Computed values

A Ga atom (bonded to 4 O; 2.96 Å from the defect) at an O vacancy holding one H (charge +1; as H on metal; the missing O was bonded to 2 In and 1 Ga; nearest metals Ga at 2.0 Å, In at 2.1 Å, In at 2.7 Å, Ga at 3.0 Å and Zn at 3.3 Å) in amorphous InGaZnO4 with a low mass density of 5.53 g cm⁻³ was studied in LAK on r2SCAN geometries (remark: such values missed their lab check; a learned potential made the glass), where its quadrupole coupling C_Q of ⁷¹Ga equals -14.1 MHz.